LiZrIrSi (F-43m) by MS2 → enthalpy of formation -0.74 eV atom⁻¹
Pb2CdSnTe4 (R3m), -1% uniaxial strain parallel to [0001] by r2SCAN meta-GGA (remark: without LO-TO splitting) → maximum zone-center phonon frequency (no LO-TO splitting) 129 1/cm
Sc5InN6 (Pmmm) by SevenNet-0 (machine-learned potential) → enthalpy of formation -1.59 eV atom⁻¹
Mg2NF (I4_1/amd) by WC → calculated energy gap 2.21 eV
Mg2CdZnS4 (Amm2) by r²SCAN+D3(BJ)-ATM (remark: doubtful: it includes the strain energy of another functional's geometry) → enthalpy of formation -1.30 eV atom⁻¹
KAlTe2 (I4/mcm) by PET-MAD-S 1.6 (machine-learned potential) → enthalpy of formation -0.99 eV atom⁻¹
CaSnS2 (P4/mmm) by PET-MAD-S 1.6 (machine-learned potential) → lowest q = 0 optical phonon frequency ν_opt (minus sign if imaginary) -84.20 1/cm
In3SiCN3 (Pm) by BLYP (remark: doubtful: it includes the strain energy of another functional's geometry) → enthalpy of formation 0.08 eV atom⁻¹